DFT results

According to DFT (r2SCAN), NaLa2PaN4 (Fmm2) has an electron mass (along c) of 0.45 m_e, an electron mass (along a) of 0.47 m_e and an electron mass (along b) of 38 m_e.

At the DFT (r2SCAN) level, RaCuSi2O6 (I4/mmm) shows a distance to the next valence band of its spin of 0.73 eV.

According to r²SCAN with spin–orbit coupling, monoclinic IrSi₃P₃ (P2₁, monoclinic) has a valence spin splitting of 32 meV and a conduction spin splitting of 23 meV.

At the DFT (r2SCAN) level, TbRhZn (Pnma) shows a formation energy of -0.78 eV per atom.

According to DFT (r2SCAN), RbCuZrSe2S (Cmcm) has a field gradient Vzz (Se) of 6.10 ×10²¹ V/m², a field gradient's asymmetry (Se) of 0.34, a field gradient Vzz (S) of 2.69 ×10²¹ V/m², a field gradient's asymmetry (S) of 0.64, a quadrupole coupling size (S) of 4.51 MHz and a highest NQR line (S) of 2.41 MHz.

At the DFT (r2SCAN) level, trigonal titanium tin silicide (Ti₁₀Sn₆Si) (P-31m, trigonal) shows a states at the Fermi level of 0.67 per eV per atom.

At the DFT (r2SCAN) level, rhombohedral sodium yttrium scandium selenide (Na₄YSc₃Se₈) (R-3m, rhombohedral) shows an energy above hull of 8 meV/atom, a cohesive energy of 4.42 eV/atom and a density of 4.16 g/cm³.

At the r²SCAN+rVV10 level, tetragonal rubidium barium uranium selenide (RbBaUSe₄) (I4mm, tetragonal) shows a quadrupole coupling size (Ba) of 28.1 MHz and a highest NQR line (Ba) of 14.1 MHz.